Simulation summary

Y2Hf3CN4 (R-3m, rhombohedral), (10-110)-oriented surface | r2SCAN (remark: on (1 0 −1 10), N next to Y, H to N) | energy of NH3's fragments side by side in r2SCAN -1.00 eV
LiEuAs (Pnma, orthorhombic), (102)-oriented surface | r2SCAN (remark: on (102), N next to Eu and Li, H to As) | energy of NH3's fragments side by side in r2SCAN -0.31 eV
Li4SrO (P4/nmm), (110) surface | r2SCAN (remark: on (110), N next to Sr, H to O) | energy of NH3's fragments side by side in r2SCAN -0.11 eV
Ba5Hg3O (I4/mcm, tetragonal), (100)-oriented surface | r2SCAN (remark: on (100), next to Ba) | energy of NH3's fragments side by side in r2SCAN -1.27 eV